Calculated properties

Ti2Te2S [R-3m] was studied in r2SCAN+rVV10, where its density equals 5.76 g/cm³, its energy above competing phases equals 36 meV/atom, its cohesive energy equals 4.72 eV/atom and its states at Fermi level equals 0.28 per eV per atom.
Within r²SCAN, Bi2Hg4TaF12 [P1] is found to have a density of 7.51 g/cm³, an energy above competing phases of 37 meV/atom, a cohesive energy of 3.64 eV/atom and a states at Fermi level of 0.05 per eV per atom.
Within r²SCAN, Hf3Ru3As2P [P-62m] is found to have a density of 12.05 g/cm³, an energy above competing phases of -1 meV/atom, a cohesive energy of 6.22 eV/atom and a states at Fermi level of 0.62 per eV per atom.
Within r²SCAN, Mg3InB2 [P3m1] is found to have a density of 3.66 g/cm³, an energy above competing phases of 52 meV/atom, a cohesive energy of 3.42 eV/atom and a states at Fermi level of 0.23 per eV per atom.
Within r2SCAN+U, FeMoO3 [C2/m] is found to have a density of 5.43 g/cm³ and an energy above competing phases of 24 meV/atom.
Within r²SCAN, Ag3Au3In [Cm] is found to have a density of 13.52 g/cm³ and a states at Fermi level of 0.278 per eV per atom.
Within r2SCAN+rVV10, Li2Mg3Ge2Te6 [R-3m] is found to have a density of 5.01 g/cm³, an energy above competing phases of 78 meV/atom and a cohesive energy of 3.14 eV/atom.
Within HSE06, Mg12S23 [P3] is found to have a density of 2.55 g/cm³ and an energy above competing phases of 46 meV/atom.
germanium telluride [P63mc] was studied in r2SCAN+rVV10, where its density equals 5.93 g/cm³, its energy above competing phases equals 48 meV/atom and its cohesive energy equals 3.30 eV/atom. When GeTe (R3m) is measured, the density is 6.2 g/cm³ and the cohesive energy is 589 kJ/mol (heats of formation).
Within r²SCAN, MnCoNi6 [P4/mmm] is found to have a density of 8.88 g/cm³, an energy above competing phases of 11 meV/atom, a cohesive energy of 4.56 eV/atom and a states at Fermi level of 0.81 per eV per atom.
Within PBEsol, YNiZnSi2 [I-4m2] is found to have a density of 5.83 g/cm³ and a states at Fermi level of 0.22 per eV per atom.
WMo2Sb4AsTe2 [I4/mmm] was studied in r2SCAN+rVV10, where its density equals 9.23 g/cm³, its energy above competing phases equals 67 meV/atom and its cohesive energy equals 4.05 eV/atom.
CsCoO2 [I-42d] was studied in r2SCAN+U, where its density equals 5.20 g/cm³ and its energy above competing phases equals 26 meV/atom.
IST [Immm] was studied in r2SCAN+rVV10, where its density equals 6.92 g/cm³, its energy above competing phases equals 43 meV/atom, its cohesive energy equals 2.94 eV/atom and its states at Fermi level equals 0.27 per eV per atom.
Within r²SCAN, fluorite-type PtSn2 is found to have a density of 10.54 g/cm³, an energy above competing phases of -10 meV/atom, a cohesive energy of 4.47 eV/atom and a states at Fermi level of 0.30 per eV per atom.
Within r²SCAN, Li3Ti4Ir4CuSi4 [P-43m] is found to have a density of 9.06 g/cm³, an energy above competing phases of 53 meV/atom and a cohesive energy of 5.49 eV/atom.